crystal  system  theory  remark  E_seg at the most stable segregation site, relative to a substitutional site in bulk IrAl (negative if bound) [eV]
Σ3 (111)[1-10] symmetric tilt CSL boundary in CsCl-type IrAl with Al substituted by Cu  solute coverage of one atom per 0.62 nm²  RPBE  not checked against measurements  0.61